{"formula": "TlLa12Ag3Ge4S28", "sg": "No. 143", "case": "(10-10) face", "xc": "DFT-r2SCAN", "surface energy [J/m²]": 0.61}